trigonal Mn3FeGe3 (P-31m) by DFT (r2SCAN) -> volume 14.8 Å³/atom
orthorhombic Zn3SiAs4 (Pmna) by r2SCAN+rVV10 -> volume 21.4 Å³/atom
SmAlSF4 (P-42m) by r2SCAN+rVV10 -> volume 14.0 Å³/atom
tetragonal Ca5NiPd2N2 (P4/mmm) by DFT (r2SCAN) -> volume 19.2 Å³/atom
monoclinic Cs4(CN)I3 (Cm) by DFT (r2SCAN) -> volume 41.4 Å³/atom
Mo3N4 (Pbcn) by DFT (r2SCAN) -> volume 10.8 Å³/atom
tetragonal ScTiCo2Be18Si4 (I4/mcm) by DFT (PBEsol) -> volume 9.6 Å³/atom
orthorhombic Rh3SbTe5 (P212121) by r2SCAN+rVV10 -> volume 22.4 Å³/atom